Calculated properties

With HSE06 at r2SCAN's lattice, we obtain for C on Si's site next to Ti on Si's site in beta-Si3N4 (P63/m) (charge -2, C1 symmetry) (remark: the ground state's spin is unsure; the defect has a further local mode, which wasn't calculated; further local modes may be missing) a bond length C-N (the shortest at the defect) of 1.410 Å.